## silicon (100) surface in the 2×1 reconstruction with one fluorine atom at each end of every dimer, etch step (*Si)CF3 + HF(g) → *SiF + CHF3(g) (HF breaking the last C-Si back bond; once the site has reacted with 2 F2; C in place of the reacting Si atom), 1.18 nm² slab model
transition-state theory on HSE06-D3(BJ)//r2SCAN+rVV10 results
remark: r2SCAN+rVV10 missed its lab check on barriers
log10 of the reaction rate per free site in s⁻¹ from the gas phase at 1 Torr and 25 °C: -26.1
log10 of the reaction rate per free site in s⁻¹ from the gas phase at 1 Torr and 250 °C: -13.5
log10 of the reaction rate per free site in s⁻¹ from the gas phase at 1 Torr and 600 °C: -6.6
log10 of the rate constant in s⁻¹ for reaction from the adsorbed state at 25 °C: -20.3
log10 of the rate constant in s⁻¹ for reaction from the adsorbed state at 250 °C: -6.1

## hydroxylated α-cristobalite SiO2(101) (4.9 OH/nm², single silanols), etch step (*O)HfF3 + HF(g) → *OH + HfF4(g) (HF breaking the last Hf-O back bond; once the site has reacted with 2 HF; Hf in place of the reacting Si atom; the site also has a dative bond to *OH), 1.63 nm² slab model
transition-state theory on r2SCAN+rVV10 results
remark: this method missed its lab check on barriers; the products lie above the transition state; the reference surface relaxed to a lower form
log10 of the reaction rate per free site in s⁻¹ from the gas phase at 1 Torr and 250 °C: 3.3
log10 of the reaction rate per free site in s⁻¹ from the gas phase at 1 Torr and 600 °C: 2.6
log10 of the rate constant in s⁻¹ for reaction from the adsorbed state at 25 °C: 2.9
log10 of the rate constant in s⁻¹ for reaction from the adsorbed state at 250 °C: 6.6
log10 of the rate constant in s⁻¹ for reaction from the adsorbed state at 600 °C: 8.5